| formula | space group | case | functional | result |
|---|---|---|---|---|
| CrWTa₄ | P4/mmm, tetragonal | - | HSEsol | N(E) within ~0.4 eV of E_F 0.851 states/eV per atom |
| nickel digermanide | Fm3̄m, cubic | neutral H interstitial defect (Hᵢ), 24-atom host supercell, Ge-rich regime | DFT-r2SCAN | ΔE_f 1.32 eV |